Calculated properties

Crystal; Space group; Case; Method; Calculated band-gap energy [eV]
CsLiSeO4; F-43m; (110) surface, 8.6 Å film; DFT-HSE06; 5.60
InAu2Sb; R-3m; (11-20) surface, 6.3 Å film; DFT-HSE06; 0.00
PdTa₈; -; thin film exposing the (100) face, ≈10 Å thick, Ta → Nb substitution at the outermost Ta sites; DFT-HSE06; 0.00
cubic RuCoCr₆; Pm-3; -; r2SCAN-L; 0.00